First-principles data

Formula & Space group & Case & Theory & Result \\
\hline
Ca2ZnSi3 & Fmmm & (010) surface, ending in half a plane of Ca over ZnSi3 & DFT-r2SCAN & outer atoms move out from slab middle (Ca) -0.16 Å \\
Eu$_2$CuS$_2$O$_{14}$Te$_2$ & P$\bar{1}$ & (010) slab, O termination above O and EuSO$_2$Te & DFT-r2SCAN & outer atoms move out from slab middle (O) -0.18 Å \\